First-principles data

ordered Hf0.5Ti0.5Pt5 (#12) | GGA-PBEsol | volume: 15.2 Å³/atom
RbBeAs (#194) | r²SCAN+D4 | electron effective mass: 0.37 m_e
Mg3Cd3S4Se2 (P3m1), -3% biaxial strain in the (0001) plane | GGA-PBEsol | calculated smallest direct gap: 1.173 eV
Pd4In2SnSb (#6) | PBEsol+DMFT | largest lasting moment of a d shell in the paramagnet: 0.000 μB | largest instantaneous moment of a d shell: 0.703 μB | mass enhancement of the quasiparticles: 1.006
RaP2O6 (P-31m) | PET-MAD-S 1.6 (machine-learned potential) | bulk modulus: 130 GPa
Zr7Mo (#123) | SevenNet-0 (machine-learned potential) | elastic constant C44: 0.66 GPa | Poisson's ratio (Hill average): 0.476
CuAg (#51), using the AgAu cell parameters | HSE | density of states within about 0.2 eV of the Fermi level: 0.274 states/eV per atom
ZrTi2MoN4 (#160), -1% (0001) biaxial strain | r²SCAN | volume: 10.2 Å³/atom